DFT results

the β-(Al0.375Ga0.625)2O3/β-Ga2O3 heterojunction grown on β-(Al0.375Ga0.625)2O3(−201) was studied in a dielectric-dependent hybrid + spin-orbit coupling, where its Ec(β-Ga2O3) - Ec(β-(Al0.375Ga0.625)2O3) equals -0.597 eV, its calculated band gap of β-(Al0.375Ga0.625)2O3 equals 5.95 eV and its calculated band gap of β-Ga2O3 equals 5.21 eV.
I4/mmm ZrH2(112) on F-43m SiGe(110) was studied in r2SCAN+rVV10, where its shortest nearest-neighbour distance across the interface equals 2.39 angstrom and its interface dipole equals -2.11 eV.
body-centered cubic Ta (110) deposited on tetragonal BaMoO4 (001), fit 2 was studied in r2SCAN+rVV10 (remark: this method failed a lab check: work of separation), where its W_sep equals 1.95 J/m2.
hexagonal ScTe (10-10) deposited on full-Heusler Co2MnAl (111) was studied in r2SCAN+rVV10, where its W_sep equals 2.17 J/m2, its shortest nearest-neighbour distance across the interface equals 2.43 angstrom and its ΔΦ (ScTe relative to Co2MnAl) equals -0.613 eV.
Within r2SCAN+rVV10 with HSE06 band edges, the trigonal TiS2 (0001)/cubic GaAs (100) interface is found to have an Ev(TiS2) - Ev(GaAs) of -0.163 eV and an Ec(TiS2) - Ec(GaAs) of -0.855 eV.
Within r2SCAN+rVV10, body-centered cubic W (110) deposited on pyrochlore Gd2Sn2O7 (110) is found to have a shortest nearest-neighbour distance across the interface of 1.84 angstrom and an interface dipole of 2.06 eV.
Within r²SCAN, tetragonal Mo2N is found to have a minimum coincidence cell area A_min on GaN(0001) for misfit up to 2% of 176 Å² and a lattice mismatch strain with the GaN(0001) substrate at the best simple match of 10.8 %.
Within r2SCAN+rVV10 with HSE06 band edges, the α-B6O (01-12)/cubic ZrO2 (110) interface is found to have an Ev(B6O) - Ev(ZrO2) of 2.29 eV and an Ec(B6O) - Ec(ZrO2) of 0.0949 eV.
Within r2SCAN+rVV10, hexagonal ZrNi3 (10-10) deposited on rhombohedral SrCN2 (01-12) is found to have a shortest nearest-neighbour distance across the interface of 2.13 angstrom and an interface dipole of 1.51 eV.
face-centered cubic Au (111) deposited on orthorhombic As2O5 (101) was studied in r2SCAN+rVV10 (remark: this method failed a lab check: work of separation), where its W_sep equals 0.725 J/m2.
Within r2SCAN+rVV10 with HSE06 band edges, the α-CaF2 (111)/rhombohedral KNdTe2 (0001) interface (remark: 4f levels left out) is found to have an Ev(CaF2) - Ev(KNdTe2) of -7.16 eV and an Ec(CaF2) - Ec(KNdTe2) of 0.740 eV.
Within r2SCAN+rVV10, Cmcm HfSi2(021) on P-62m CaAgP(10-10) is found to have a shortest nearest-neighbour distance across the interface of 2.29 angstrom and an interface dipole of 1.44 eV.
the cubic Li2S (110)/orthorhombic MoO3 (100) interface was studied in r2SCAN+rVV10 with HSE06 band edges, where its Ev(Li2S) - Ev(MoO3) equals 2.52 eV and its Ec(Li2S) - Ec(MoO3) equals 3.64 eV.
Ti5Al2C3 MAX phase was studied in r²SCAN, where its formation energy per atom equals -0.85 eV atom⁻¹.
a Ru2Si/ZnSe (110) Schottky contact was studied in r2SCAN with HSE06 band edges (remark: this method failed a lab check: a barrier's change between two contacts on one III–V crystal; this method failed a lab check: a barrier's change between two nitrides or other such compounds on Si or Ge), where its Schottky barrier height for electrons equals 0.908 eV and its Schottky barrier height for holes equals 1.38 eV.
Within r²SCAN, Rh2Si (Pnma) is found to have a formation energy per atom of -0.75 eV atom⁻¹.